bare W(110), reaction MoO2(acac)2 → C10H13MoO6* + H* (by C-H scission; MoO2(acac)2 = bis(acetylacetonato)dioxomolybdenum) at a full inhibitor layer of aniline (bound by aniline → C6H6N* + ½ H2; 2.7 per nm²), 1.48 nm² cell | rev-vdW-DF2//r2SCAN+rVV10 (remark: not checked against measurements; a product has no bond to the surface, and might desorb) | reaction energy with the products still adsorbed, referenced to the separated reactants: -1.04 eV
model of the native oxide film on cobalt, wurtzite CoO(0001) with bridging OH at a surface density of 5.7 nm⁻², reaction O-H* + Hf(NMe2)4 → O-Hf(NMe2)3* + HNMe2 (Hf(NMe2)4 = tetrakis(dimethylamido)hafnium) at a full inhibitor layer of butylphosphonic acid (bound by BuPO3H2 → PC4H10O3* + H*; 2.8 per nm²), less one molecule per cell,, cell footprint 1.40 nm² | rev-vdW-DF2//r2SCAN+rVV10 (remark: not checked against measurements; a product has no bond to the surface, and might desorb; this method nearly closes the oxide's gap) | reaction energy with the products still adsorbed, referenced to the separated reactants: -1.70 eV | ΔE_rxn (separated reactants → separated products): -1.16 eV
disordered RuO2 layer on Ru(0001), with 3.8 OH per nm² (a model of ruthenium's native oxide), reaction O-H* + HfCpCl3 → O-Hf(C5H5)Cl2* + HCl (HfCpCl3 = trichloro(cyclopentadienyl)hafnium), 1.57 nm² cell | rev-vdW-DF2//r2SCAN+rVV10 (remark: not checked against measurements; its electronic state is in doubt; one patch of a glass that a learned potential made; other bonds change too) | ΔE_rxn (separated reactants → separated products): -0.11 eV
Si(100)-(2×1), with one OH and one H on each dimer, and every OH on the same side of the row, reaction O-H* + RuCp2 → O-Ru(C5H5)* + CpH (RuCp2 = bis(cyclopentadienyl)ruthenium), 1.18 nm² cell | r2SCAN+rVV10 (remark: not checked against measurements) | reaction energy with the products still adsorbed, referenced to the separated reactants: 0.45 eV | ΔE_rxn (separated reactants → separated products): 2.19 eV | annealed-surface reaction energy, separated reactants to separated products: 1.71 eV | ΔE_des (gaseous product): 1.75 eV
clean (0001) surface of ruthenium, reaction [C6H15O3Si]* + HfCp2Me2 → Me* + [C6H15O3Si]Hf(C5H5)2Me* (HfCp2Me2 = bis(cyclopentadienyl)dimethylhafnium) at a full inhibitor layer of trimethoxy(propyl)silane (bound by Si(nPr)(OMe)3 → SiC6H15O3* + ½ H2; 1.9 per nm²), cell footprint 1.57 nm² | optB88-vdW//r2SCAN+rVV10 (remark: not checked against measurements) | reaction energy with the products still adsorbed, referenced to the separated reactants: -0.33 eV
amorphous Si3N4 with 4.3 NH2 and 4.3 NH per nm², reaction NH2* + HexSH → C6H13S* + NH3 (HexSH = hexanethiol), 1.16 nm² cell | rev-vdW-DF2//r2SCAN+rVV10 (remark: not checked against measurements; its edge-sharing tetrahedra may be unusually reactive; one patch of a glass that a learned potential made; the slab has a lower form) | reaction energy with the products still adsorbed, referenced to the separated reactants: -0.90 eV | ΔE_des (gaseous product): 0.52 eV
2×1-reconstructed Ge(100) with both atoms of each dimer terminated by one H apiece, reaction Ge-H* + MoO2Cl2 → Ge-Cl* + MoHO2Cl, cell footprint 1.28 nm² | r2SCAN+rVV10 (remark: not checked against measurements) | reaction energy with the products still adsorbed, referenced to the separated reactants: 0.18 eV | ΔE_rxn (separated reactants → separated products): 0.69 eV | ΔE_des (gaseous product): 0.51 eV
O-precovered Mo(110) (θ = 0.5 ML, threefold hollows, 2×1 structure), reaction [C4H9S]* + HfCl4 → Cl* + [C4H9S]HfCl3* at a full inhibitor layer of butanethiol (bound by BuSH → C4H9S* + ½ H2; 5.0 per nm²), less one molecule per cell,, cell footprint 1.82 nm² | r2SCAN+rVV10 (remark: not checked against measurements; the reference layer relaxed to a lower form) | reaction energy with the products still adsorbed, referenced to the separated reactants: -1.60 eV | ΔE_rxn (separated reactants → separated products): 1.64 eV
TiN(111) with θ(O) = 1 at the next N sites and θ(H) = 1/3 on top of the O, reaction Mo(C6H6)2 → Mo(C6H6)* + C6H6, cell footprint 0.93 nm² | r2SCAN+rVV10 (remark: not checked against measurements; a structure isn't fully relaxed) | reaction energy with the products still adsorbed, referenced to the separated reactants: -0.33 eV | ΔE_rxn (separated reactants → separated products): 0.16 eV | ΔE_des (gaseous product): 0.49 eV
a-HfO₂ with a surface OH coverage of 6.7 per nm², reaction Hf(NMe2)4 → HfC8H24N4(H)* (in which the surface's O-H bond parts, with what it took from the surface in brackets; Hf(NMe2)4 = tetrakis(dimethylamido)hafnium) at a full inhibitor layer of butyltrihydroxysilane (bound by Si(nBu)(OH)3 + OH* → SiC4H11O3* + H2O; 4.2 per nm²), cell footprint 1.19 nm² | HSE06-D3(BJ)//r2SCAN+rVV10 (remark: not checked against measurements; one patch of a glass that a learned potential made; the reference layer relaxed to a lower form) | reaction energy with the products still adsorbed, referenced to the separated reactants: -0.93 eV
θ-TaN(0001) bearing a full NH overlayer in the N sites of the following layer, reaction N-H* + Hf(NMe2)4 → N-Hf(NMe2)3* + HNMe2 (Hf(NMe2)4 = tetrakis(dimethylamido)hafnium), cell footprint 0.89 nm² | r2SCAN+rVV10 (remark: not checked against measurements; a structure isn't fully relaxed; its electronic state is in doubt; the gaseous product is hardly bound there) | reaction energy with the products still adsorbed, referenced to the separated reactants: -1.12 eV
amorphous MoO₃ with 4.1 OH/nm² (model of the native oxide on Mo), reaction O-[C3H9Si]* + MoCl5 → O-MoCl4* + [C3H9Si]Cl at a full inhibitor layer of (dimethylamino)trimethylsilane (bound by SiMe3(NMe2) + H* → SiC3H9* + C2H7N; 2.7 per nm²), cell footprint 1.46 nm² | HSE06-D3(BJ)//r2SCAN+rVV10 (remark: not checked against measurements; one patch of a glass that a learned potential made) | reaction energy with the products still adsorbed, referenced to the separated reactants: 0.10 eV | ΔE_rxn (separated reactants → separated products): -0.01 eV
methylated amorphous SiO2 (a model of SiOCH), with 2.8 Si-CH3 and 1.4 OH per nm², carrying the product of O-H* + Mo(cht)(CO)3 → O-Mo(CO)3(cht·H)*, reaction Mo(CO)3(cht·H)* + H2 → MoH(CO)3(cht·H)* + H* (with that H on an atom that held the fragment), 1.45 nm² cell | ωB97M-V//r2SCAN+rVV10 (remark: not checked against measurements; a product has no bond to the surface, and might desorb; one patch of a glass that a learned potential made; other bonds change too; the precursor's own reaction is doubtful; the slab may have a lower form) | reaction energy with the products still adsorbed, referenced to the separated reactants: 0.23 eV
hydrogen-passivated Si₀.₅Ge₀.₅(100)-(2×1) surface with a single H on every dimer atom, reaction MoO2Cl2 → MoO2Cl* + Cl* (opening one of the surface's Si-Ge bonds), cell footprint 1.22 nm² | optB88-vdW//r2SCAN+rVV10 (remark: not checked against measurements; one random arrangement of the alloy) | reaction energy with the products still adsorbed, referenced to the separated reactants: -0.32 eV
clean (111) surface of copper, reaction C3H4F3S* → C3H4F3* + S* at a full inhibitor layer of CF3C2H4SH (bound by CF3C2H4SH → C3H4SF3* + ½ H2; 6.1 per nm²), cell footprint 1.48 nm² | optB88-vdW//r2SCAN+rVV10 (remark: r2SCAN+rVV10 missed its lab check on layers' densities and losses; the products may lie far above their lowest places) | ΔEr (products adsorbed on the surface): 1.19 eV
clean (111) surface of rhodium, reaction Hf(NMe2)4 → C8H23HfN4* + H* (by C-H scission; Hf(NMe2)4 = tetrakis(dimethylamido)hafnium) at a full inhibitor layer of aniline (bound by aniline → C6H6N* + ½ H2; 3.0 per nm²), cell footprint 0.99 nm² | r2SCAN+rVV10 (remark: not checked against measurements; a product has no bond to the surface, and might desorb; r2SCAN+rVV10's magnetism here may be an artefact) | reaction energy with the products still adsorbed, referenced to the separated reactants: -0.25 eV
hydroxylated (1̄11) surface of monoclinic ZrO₂, with 4.5 bridging OH groups per nm², reaction Ru(acac)2(CO)2 → RuC12H14O6* (in which its C bonds to the surface's O; Ru(acac)2(CO)2 = bis(acetylacetonato)dicarbonylruthenium), cell footprint 1.33 nm² | rev-vdW-DF2//r2SCAN+rVV10 (remark: not checked against measurements) | reaction energy with the products still adsorbed, referenced to the separated reactants: -1.02 eV
native oxide of tungsten, modeled as amorphous WO₃ with 4.1 OH per nm², reaction O-H* + Mo(PhEt)2 → O-Mo(PhEt)(PhEt·H)* (Mo(PhEt)2 = bis(ethylbenzene)molybdenum), cell footprint 1.46 nm² | HSE06-D3(BJ)//r2SCAN+rVV10 (remark: not checked against measurements; its electronic state is in doubt; one patch of a glass that a learned potential made; the path runs on past a lower product) | reaction energy with the products still adsorbed, referenced to the separated reactants: -1.10 eV
a-Al₂O₃ with a surface OH coverage of 7.2 per nm², reaction O-H* + MoCl5 → O-MoCl4* + HCl at a full inhibitor layer of (dimethylamino)dimethyl(3,3,3-trifluoropropyl)silane (bound by SiMe2(C2H4CF3)(NMe2) + H* → SiC5H10F3* + C2H7N; 1.8 per nm²), cell footprint 1.11 nm² | r2SCAN+rVV10 (remark: not checked against measurements; one patch of a glass that a learned potential made; the slab has a lower form) | reaction energy with the products still adsorbed, referenced to the separated reactants: -0.74 eV | ΔE_rxn (separated reactants → separated products): -0.33 eV
bare Si-Co-Si-terminated CoSi₂(111) surface, reaction HfCl4 → HfCl3* + Cl* at a full inhibitor layer of butanethiol (bound by BuSH → C4H9S* + H*; 3.6 per nm²), less one molecule per cell,, cell footprint 1.10 nm² | rev-vdW-DF2//r2SCAN+rVV10 (remark: not checked against measurements) | reaction energy with the products still adsorbed, referenced to the separated reactants: -0.69 eV
Cu₂O(100) with 5.6 bridging OH per nm² (a model of copper's native oxide), carrying the product of O-H* + MoO₂Br₂ → O-MoO₂Br* + HBr, reaction MoO2Br* + H2 → MoHOBr(OH)*, cell footprint 1.43 nm² | HSE06-D3(BJ)//r2SCAN+rVV10 (remark: not checked against measurements; its electronic state is in doubt; the path was followed in a higher electronic state) | reaction energy with the products still adsorbed, referenced to the separated reactants: 0.38 eV
AlN(0001), with NH2 on three in four of the top Al atoms and NH3 on the rest, carrying the product of Ru(chd)(CO)3 → Ru(chd)(CO)2* + CO, reaction Ru(chd)(CO)2* + H2 → Ru(chd)(CO)2(H2) (which leaves the surface), cell footprint 1.00 nm² | rev-vdW-DF2//r2SCAN+rVV10 (remark: not checked against measurements; the polar slab has an unscreened field; the surface rearranged as it relaxed) | ΔE_rxn (separated reactants → separated products): -0.53 eV
clean (0001) surface of cobalt, reaction Hf(NEtMe)4 → Hf(NEtMe)3* + NEtMe* (Hf(NEtMe)4 = tetrakis(ethylmethylamido)hafnium), cell footprint 1.47 nm² | optB88-vdW//r2SCAN+rVV10 (remark: not checked against measurements) | adsorbed-product state energy with respect to the isolated reactants (with annealing of the surface): -2.76 eV